Q: What does r2SCAN+rVV10 give for rubidium titanium bromide (RbTiBr3) in No. 194?
A: The volumetric mass density is 4.15 g cm⁻³, the decomposition energy (negative if stable) is -42 meV/atom and the cohesion energy is 3.69 eV/atom.

Task: estimate the r2SCAN+U result for strontium chromium oxide (Sr2CrO3) in No. 71.
Answer: volumetric mass density 5.13 g cm⁻³ and decomposition energy (negative if stable) 10 meV/atom

Task: estimate the GGA-PBE result for tungsten nickel boride (WNiB2) in No. 62.
Answer: volumetric mass density 11.84 g cm⁻³, decomposition energy (negative if stable) 16 meV/atom, cohesion energy 6.75 eV/atom and D(EF) 0.24 per eV per atom

Task: estimate the GGA-PBE result for the Gd-Zn-Ga compound GdZnGa in No. 187.
Answer: volumetric mass density 7.76 g cm⁻³, decomposition energy (negative if stable) 25 meV/atom, cohesion energy 3.03 eV/atom and D(EF) 0.56 per eV per atom